rutile GeO2 (P42/mnm), Er on Ge's site, with the pure elements as reservoirs by r²SCAN with HSE06 band edges (remark: the guest's 4f shell is frozen; not checked against measurements) → formation energy with Fermi level in mid gap -1.86 eV, most stable charge with Fermi level in mid gap -1 e
ordered Ga0.125Al0.875N (Cm, No. 8), Mn_i, atomically ordered alloy, each species in equilibrium with its pure elemental phase by HSE06 (remark: a lower state may be missing; a hybrid suits this metal reservoir poorly; not checked against measurements) → formation energy with Fermi level in mid gap 5.53 eV, most stable charge with Fermi level in mid gap 2 e, formation energy with Fermi level at valence band top (charge +4) -0.28 eV, formation energy with Fermi level at valence band top (charge +3) -0.20 eV, formation energy with Fermi level at valence band top (charge +2) 0.30 eV, formation energy with Fermi level at valence band top (charge +1) 2.98 eV
Mg3CdTe4 (P-43m), B on Cd's site, an ordered alloy, with the pure elements as reservoirs by HSE06 (remark: not checked against measurements) → formation energy with Fermi level in mid gap 3.22 eV, most stable charge with Fermi level in mid gap 1 e, formation energy with Fermi level at valence band top (charge +1) 1.84 eV, formation energy with Fermi level at valence band top (charge -1) 6.48 eV
tetragonal HfO2, Ir_Hf, atoms exchanged with reservoirs of the pure elements by r²SCAN with HSE06 band edges (remark: not checked against measurements) → formation energy with Fermi level in mid gap 10.57 eV, most stable charge with Fermi level in mid gap -1 e